| Crystal | Case | Functional | Remark | Solution energy (taking up hexagonal Nd2O3 and giving off rutile TiO2) [eV per Nd] | Change in vacuum-level offset upon doping (face nearer the dopants minus far face) [eV] |
|---|---|---|---|---|---|
| free-standing slab model of the anatase (I41/amd) TiO₂ (101) surface containing 6 cation layers | 2×1 cell, bare, 2 Nd and 1 V_O per 39 Å² cell with Nd substituted for Ti, dopants in the outermost cation layer | LDA on r2SCAN+rVV10 geometries | not checked against measurements | 0.544 | -1.72 |